DFT results

Lu$_{4}$SbSe$_{3}$ in I4/mmm; HSEsol; density of states within about 0.2 eV of the Fermi level: 0.349 states/eV per atom
SrCuMnGe2 in I-4m2; HSE; density of states within about 0.2 eV of the Fermi level: 0.218 states/eV per atom; spin polarisation near the Fermi level: 28.85 %; shear modulus (Hill average): 49.15 GPa; Young's modulus (Hill average): 118.1 GPa; elastic constant C11: 135.7 GPa; elastic constant C12: 20.89 GPa
FeNi$_{2}$Ga in P4/mmm, external pressure of 7.5 GPa; PBEsol+SOC; density of states within about 0.2 eV of the Fermi level: 0.886 states/eV per atom; largest spin moment on one atom: 2.331 μB; largest orbital moment on one atom, in size: 0.081 μB
CoNi$_{4}$Al$_{5}$ in P3m1; MN15-L; density of states within about 0.2 eV of the Fermi level: 0.630 states/eV per atom; spin polarisation near the Fermi level: -43.40 %; largest spin moment on one atom: 1.812 μB
ordered Hf$_{0.5}$Zr$_{0.5}$IrCoIn in P$\bar{4}$m2; r²SCAN; density of states within about 0.2 eV of the Fermi level: 0.321 states/eV per atom; spin polarisation near the Fermi level: 74.67 %; shear modulus (Hill average): 75.81 GPa; Young's modulus (Hill average): 198.9 GPa; elastic constant C11: 294.1 GPa; elastic constant C12: 92.10 GPa
HfZr$_{2}$O in C2, external pressure of 12 GPa; MGGAC; density of states within about 0.2 eV of the Fermi level: 0.481 states/eV per atom
MoP in P-6m2, -2% biaxial strain in the (11-20) plane; HSE; density of states within about 0.2 eV of the Fermi level: 0.295 states/eV per atom; mean Fermi velocity: 7.718 10⁵ m/s; energy relative to the unstrained cell: 19.28 meV/atom; mean in-plane stress, positive in tension: -11.05 GPa
W2PtAl3 in R-3m, on the lattice of Ta2PtAl3; r²SCAN; density of states within about 0.2 eV of the Fermi level: 0.432 states/eV per atom
MgPd$_{5}$Cd$_{2}$ in I4/mmm; r²SCAN; density of states within about 0.2 eV of the Fermi level: 0.218 states/eV per atom; shear modulus (Hill average): 40.08 GPa; Young's modulus (Hill average): 109.4 GPa; elastic constant C11: 198.1 GPa; elastic constant C12: 74.89 GPa; elastic constant C13: 130.1 GPa
ordered K$_{2}$Au$_{2}$Sn$_{0.5}$Si$_{0.5}$ in C2; GGA-PBEsol; density of states within about 0.2 eV of the Fermi level: 0.259 states/eV per atom
GdCu2Ge2 in I4/mmm; r²SCAN; density of states within about 0.2 eV of the Fermi level: 0.228 states/eV per atom; spin polarisation near the Fermi level: -4.27 %; largest spin moment on one atom: 6.814 μB
HfSTe in R$\bar{3}$m, external pressure of 4 GPa; SCAN+rVV10; density of states within about 0.2 eV of the Fermi level: 0.215 states/eV per atom